Simulation summary

r2SCAN+rVV10 gives a-AlSiHfOxNy (Al:Si:Hf = 56:26:18, O:N = 50:50) (remark: a learned potential made the glass) an optical relative permittivity ε_opt of 3.89 and a static dielectric constant of 11.5.

r2SCAN+rVV10 gives amorphous B56La37Si7 oxynitride with 30% N (remark: a learned potential made the glass) an optical relative permittivity ε_opt of 3.71 and a static dielectric constant of 15.1.

r2SCAN+rVV10 gives a-In0.43Sn0.32Al0.25O1.66 (remark: a learned potential made the glass) an optical relative permittivity ε_opt of 4.00 and a static dielectric constant of 15.7.

r2SCAN+rVV10 predicts that a-In0.57Ga0.33Sn0.1O1.55 (remark: a learned potential made the glass) has an optical relative permittivity ε_opt of 4.19 and a static dielectric constant of 15.2.

r2SCAN+rVV10 predicts that a-Ta0.51Al0.26Ge0.23O2.125 (remark: a learned potential made the glass) has an optical relative permittivity ε_opt of 3.53 and a static dielectric constant of 11.8.

r2SCAN+rVV10 predicts that amorphous Ge26S58Te16 (remark: a learned potential made the glass) has an optical relative permittivity ε_opt of 5.40 and a static dielectric constant of 7.67.

r2SCAN+rVV10 predicts that a-Si0.54Al0.46O1.77 (remark: a learned potential made the glass) has an optical relative permittivity ε_opt of 2.42 and a static dielectric constant of 5.77.

r2SCAN+rVV10 gives amorphous Sn70Ge30 oxide (remark: a learned potential made the glass) an optical relative permittivity ε_opt of 3.91 and a static dielectric constant of 13.5.